Simulation summary

1. face-centered cubic Au, point defect Y_Au, 1-in-27 replacement: AM05 DOS within ~0.4 eV of EF 0.330 states/eV per atom
2. AgPd₂V in No. 123, point defect Pt_Pd, 1-in-16 replacement: r²SCAN DOS within ~0.4 eV of EF 0.825 states/eV per atom
3. LaY2In in I-4m2, neutral La vacancy, 36-atom cell: GGA-PBEsol DOS within ~0.4 eV of EF 1.187 states/eV per atom
4. AuRh₂Mg₈ in No. 2, neutral point defect V_Mg (next to 1 Au, 6 Mg and 3 Rh), simulation box of 33 atoms: HSE06 DOS within ~0.4 eV of EF 0.327 states/eV per atom
5. ReMo₃S₆Se₂ in No. 44, vanadium on the Mo site (next to 6 S), 1-in-6 replacement: v2-sregTM DOS within ~0.4 eV of EF 0.265 states/eV per atom
6. NiSe₂ in No. 141: HSE06 DOS within ~0.4 eV of EF 0.241 states/eV per atom
7. FeLa₂MgO₆ in No. 148, neutral point defect V_O, simulation box of 40 atoms: r²SCAN DOS within ~0.4 eV of EF 0.081 states/eV per atom, spin polarization near EF 76.15 %, total spin magnetic moment of the cell 18 μB, largest local magnetic moment (spin contribution) 3.998 μB
8. Y₃GeTe₂ in No. 12, point defect Lu_Y (site 2 of 2), 1-in-18 replacement: HSE06 DOS within ~0.4 eV of EF 0.285 states/eV per atom
9. HgCs in No. 2, point defect Zn_Hg (9-fold site), 1-in-16 replacement: rev-vdW-DF2 DOS within ~0.4 eV of EF 0.726 states/eV per atom
10. Al₂Zn₄Ca in No. 139: HSE03 DOS within ~0.4 eV of EF 0.354 states/eV per atom
11. AgTi₄C₃ in No. 194, point defect Cu_Ag, x_Cu = 25%: HSEsol DOS within ~0.4 eV of EF 0.329 states/eV per atom
12. AlPtRuTi in No. 99, point defect Sc_Ti, 1-in-8 replacement: GAM DOS within ~0.4 eV of EF 0.561 states/eV per atom
13. La2InSi2 in P4/mbm: HSE06 DOS within ~0.4 eV of EF 0.365 states/eV per atom
14. rock-salt CrN in Fm-3m, F substituting for N, 1 in 16: r²SCAN (remark: not the ground state) DOS within ~0.4 eV of EF 0.266 states/eV per atom, spin polarization near EF 43.91 %, total spin magnetic moment of the cell 47.35 μB, largest local magnetic moment (spin contribution) 2.655 μB
15. Hf₂SiAsTe₂, neutral point defect Hf_Te in a sheet, simulation box of 54 atoms: TM DOS within ~0.4 eV of EF 0.308 states/eV per atom
16. Ta₃B₂ in No. 127, point defect Cd_Ta (6-fold site), 1-in-24 replacement: r²SCAN DOS within ~0.4 eV of EF 0.299 states/eV per atom
17. Zn₂Pt₇ in No. 162: WC DOS within ~0.4 eV of EF 0.723 states/eV per atom
18. MoW₂Ta₂N₅ in No. 187, neutral point defect V_N (next to 3 Mo and 3 W), simulation box of 40 atoms: LDA DOS within ~0.4 eV of EF 0.330 states/eV per atom
19. MoTiN in No. 129, point defect W_Mo, 1-in-8 replacement: LDA DOS within ~0.4 eV of EF 0.581 states/eV per atom
20. AgYMg₄ in No. 51: OFR2 DOS within ~0.4 eV of EF 0.500 states/eV per atom
21. PtFeTa₄ in No. 124, neutral point defect V_Pt, simulation box of 24 atoms: rev-vdW-DF2 DOS within ~0.4 eV of EF 1.012 states/eV per atom
22. Y2BiO2 in I4/mmm, S substituting for O, 1 in 10: OFR2 DOS within ~0.4 eV of EF 0.141 states/eV per atom
23. Y3O in P6322: rMGGAC DOS within ~0.4 eV of EF 1.117 states/eV per atom
24. Al₂Ca₆O in No. 12, neutral point defect V_Al, simulation box of 36 atoms: HSE06 DOS within ~0.4 eV of EF 0.530 states/eV per atom